Simulation summary

## Cd2HgSeTeS (C2)
rVV10 results
remark: doubtful: it includes the strain energy of another functional's geometry
ΔHf: -0.38 eV per atom

## ScCu4Au (F-43m), on the lattice of ScNi4Au
DFT-HSE06 results
calculated bandgap: 0.00 eV

## Zr₂PtS₄Se₂ (P3m1, trigonal)
HSE06+D3(BJ) results
single-crystal elastic constant C13: 17.97 GPa
single-crystal elastic constant C33: 54.81 GPa
single-crystal elastic constant C44: 21.44 GPa
Hill-averaged Poisson ratio: 0.214

## NaAg₅Po₂F₂ (I4/mmm, tetragonal)
DFT-HSE06 results
calculated bandgap: 0.00 eV